[r²SCAN+D3(BJ)] O5 Sr1 Ti2 in C2, neutral missing Ti atom (site 1 of 3), 48-atom cell: net spin magnetic moment per cell = 2 μB, maximum site-projected spin moment = 0.633 μB
[LDA] In2 N1 P1 in P3m1, Sn at the P position (site 3 of 4), 25% Sn (remark: doubtful): net spin magnetic moment per cell = 0.161 μB, maximum site-projected spin moment = 0.040 μB